Computed values

Within DFT (r2SCAN), NaBa₂AuO₄ (P4/mmm) is found to have a theoretical band gap of 1.76 eV.

Within r2SCAN+D4, dithionitronium hexafluoroarsenate (C2/m) is found to have a density of 2.86 g/cm³ and an energy above competing phases of 65 meV/atom. When (NS2)(AsF6) (C2/m) is measured, the density is 2.66 g/cm³ (monoclinic, single crystal, 293 K, X-ray density, X-ray diffraction).